amorphous WO3, reaction W-O + H2S → W-SH + H-O of one molecule with one W-O bond, at one 1.7 Å bond picked for a low product, with the attacked W bonded to 4 O, and the leaving O to 1 W, before the molecule comes by r2SCAN+rVV10 (remark: a learned potential made the glass; its cells are open ones, with large voids) => q_Bader(attacked W) 2.89 e, Bader charge of the leaving oxygen -0.80 e